Simulation summary

## C4Sn3Ta2Ti4 in R3m
DFT (r2SCAN) results
theoretical density: 8.46 g cm⁻³
decomposition energy (negative if stable): 32 meV per atom
atomisation energy per atom: 6.47 eV atom⁻¹
DOS at the Fermi level: 0.30 per eV per atom

## B2Co2TcW in Pmc21
DFT (r2SCAN) results
theoretical density: 11.78 g cm⁻³
decomposition energy (negative if stable): 4 meV per atom
atomisation energy per atom: 6.33 eV atom⁻¹
DOS at the Fermi level: 0.57 per eV per atom

## Ti3Ni4Si4 in Immm
DFT (r2SCAN) results
theoretical density: 5.79 g cm⁻³
atomisation energy per atom: 5.46 eV atom⁻¹
DOS at the Fermi level: 0.164 per eV per atom

## Ag7Cd8Cs2 in P-3
r2SCAN+rVV10 results
theoretical density: 6.67 g cm⁻³
atomisation energy per atom: 2.06 eV atom⁻¹
DOS at the Fermi level: 0.362 per eV per atom

## Cd4InLi8SbSn2Te16 in Pm
DFT (r2SCAN) results
theoretical density: 4.70 g cm⁻³
decomposition energy (negative if stable): 34 meV per atom
atomisation energy per atom: 2.67 eV atom⁻¹

## cuprite (Cu2O)
r2SCAN+U+rVV10 results
theoretical density: 6.20 g cm⁻³
decomposition energy (negative if stable): -19 meV per atom
measured: density 6.1 g/cm³ (Cu2O type, 293 K, X-ray density)

## Hf2Mn3N5 in R-3m
DFT (r2SCAN) results
theoretical density: 8.87 g cm⁻³
decomposition energy (negative if stable): 66 meV per atom
atomisation energy per atom: 5.76 eV atom⁻¹
DOS at the Fermi level: 0.09 per eV per atom

## H7Pd8 in Fm-3m
DFT (r2SCAN) results
theoretical density: 10.50 g cm⁻³
atomisation energy per atom: 3.34 eV atom⁻¹
DOS at the Fermi level: 0.228 per eV per atom

## Ag2SnTe3 in Imm2
r2SCAN+rVV10 results
theoretical density: 6.03 g cm⁻³
decomposition energy (negative if stable): 41 meV per atom
atomisation energy per atom: 3.00 eV atom⁻¹
DOS at the Fermi level: 0.09 per eV per atom

## BaGaAsO in Cmcm
r2SCAN+rVV10 results
theoretical density: 5.93 g cm⁻³
decomposition energy (negative if stable): 91 meV per atom
atomisation energy per atom: 4.48 eV atom⁻¹

## Bi8Rh5 in P-1
r2SCAN+rVV10 results
theoretical density: 11.69 g cm⁻³
atomisation energy per atom: 4.00 eV atom⁻¹
DOS at the Fermi level: 0.516 per eV per atom

## gamma-Ir2Zn11
revTPSS results
theoretical density: 10.23 g cm⁻³
DOS at the Fermi level: 0.32 per eV per atom

## Ga2O5Ti in Pnma
DFT (r2SCAN) results
theoretical density: 4.54 g cm⁻³
decomposition energy (negative if stable): 105 meV per atom
atomisation energy per atom: 5.49 eV atom⁻¹

## CrLiO4Si in Imma
r2SCAN+U results
theoretical density: 3.91 g cm⁻³

## O4TiV in C2221
r2SCAN+U results
theoretical density: 4.01 g cm⁻³
decomposition energy (negative if stable): 30 meV per atom

## AlMgNaTe4Zn in Pc
DFT (r2SCAN) results
theoretical density: 4.11 g cm⁻³
decomposition energy (negative if stable): 35 meV per atom
atomisation energy per atom: 2.91 eV atom⁻¹

## Al4MgO8Zn in R-3m
DFT (r2SCAN) results
theoretical density: 4.10 g cm⁻³
atomisation energy per atom: 5.95 eV atom⁻¹

## BaFeGe2Mn4Sb in P4mm
DFT (r2SCAN) results
theoretical density: 6.30 g cm⁻³
decomposition energy (negative if stable): 70 meV per atom
atomisation energy per atom: 3.67 eV atom⁻¹
DOS at the Fermi level: 0.20 per eV per atom

## In5La5O24Sr4Ta2 in P1
DFT (r2SCAN) results
theoretical density: 6.92 g cm⁻³
decomposition energy (negative if stable): 39 meV per atom
atomisation energy per atom: 6.02 eV atom⁻¹

## Co3Ni2Pt in C2
DFT (r2SCAN) results
theoretical density: 11.71 g cm⁻³
decomposition energy (negative if stable): 44 meV per atom
DOS at the Fermi level: 0.72 per eV per atom

## AgLaPd6 in P4/mmm
DFT (r2SCAN) results
theoretical density: 10.81 g cm⁻³
decomposition energy (negative if stable): 54 meV per atom
atomisation energy per atom: 4.34 eV atom⁻¹
DOS at the Fermi level: 0.70 per eV per atom

## CuMg2N2 in I4/mmm
r2SCAN+rVV10 results
theoretical density: 4.14 g cm⁻³
decomposition energy (negative if stable): 153 meV per atom
atomisation energy per atom: 3.97 eV atom⁻¹
DOS at the Fermi level: 0.36 per eV per atom

## α-quartz GeO2 in P3121
DFT (r2SCAN) results
theoretical density: 4.26 g cm⁻³
decomposition energy (negative if stable): 72 meV per atom
atomisation energy per atom: 4.89 eV atom⁻¹
measured: density 4.23 g/cm³ (trigonal, C8 type), cohesive energy 4.9094 eV per atom (hexagonal, 0 K)

## Al4GeSe3 in P-3m1
DFT (r2SCAN) results
theoretical density: 3.42 g cm⁻³
decomposition energy (negative if stable): 126 meV per atom
atomisation energy per atom: 3.78 eV atom⁻¹
DOS at the Fermi level: 0.09 per eV per atom

## O3PdSr in Pbca
DFT (r2SCAN) results
theoretical density: 5.91 g cm⁻³
decomposition energy (negative if stable): -12 meV per atom
atomisation energy per atom: 4.52 eV atom⁻¹

## AlCs2GaTe4 in I-42m
r2SCAN+rVV10 results
theoretical density: 4.96 g cm⁻³
decomposition energy (negative if stable): 28 meV per atom
atomisation energy per atom: 3.21 eV atom⁻¹

## BrIMg4P2 in I-4
r2SCAN+rVV10 results
theoretical density: 2.69 g cm⁻³
atomisation energy per atom: 3.04 eV atom⁻¹

## Bi4MgS7 in P-3m1
r2SCAN+rVV10 results
theoretical density: 6.06 g cm⁻³
decomposition energy (negative if stable): 44 meV per atom
atomisation energy per atom: 3.41 eV atom⁻¹

## Cl4Cs2F2Th in C2/m
r2SCAN+rVV10 results
theoretical density: 4.20 g cm⁻³
decomposition energy (negative if stable): 62 meV per atom
atomisation energy per atom: 4.62 eV atom⁻¹

## AlCaTbTe4 in Pnma
r2SCAN+rVV10 results
theoretical density: 5.00 g cm⁻³
decomposition energy (negative if stable): 7 meV per atom

## AlHf4N2Pb2 in P-6m2, NM calculation
r2SCAN+rVV10 results
theoretical density: 11.66 g cm⁻³
atomisation energy per atom: 6.11 eV atom⁻¹
DOS at the Fermi level: 0.305 per eV per atom

## GaPr2Pt6 in P63/mmc
DFT (r2SCAN) results
theoretical density: 14.14 g cm⁻³
decomposition energy (negative if stable): 112 meV per atom
DOS at the Fermi level: 0.34 per eV per atom